intergranular diffusion of rhenium along the Σ3(112)[1-10] symmetrical tilt boundary of bcc tungsten by DFT-r2SCAN (remark: this method missed its lab check) → migration energy of the substitutional rhenium–tungsten vacancy complex along [1-10] 1.90 eV, migration energy of the substitutional rhenium–tungsten vacancy complex along [11-1] 1.71 eV